First-principles data

BaMg3Ni (space group Pm-3m); r²SCAN; μ_Ba 0.11 μ_B; μ_Ni 0.15 μ_B
HfRu3C (space group Pm-3m); r²SCAN; density of states at the Fermi level with spin-orbit coupling 0.26 per eV per atom; cohesive energy with SOC 6.78 eV/atom
Sc3Zr3RhTe2 (space group P-62m); r²SCAN; nearest-neighbour bond length d(Zr–Rh) 2.67 angstrom; nearest-neighbour bond length d(Sc–Te) 3.03 angstrom; nearest-neighbour bond length d(Zr–Te) 3.03 angstrom
NiAl2O4 (space group Imma); r2SCAN+U; max. atomic-sphere spin moment m_s 1.68 μ_B; energy of the most stable non-altermagnetic spin configuration with respect to the most stable altermagnetic one -12 meV per magnetic atom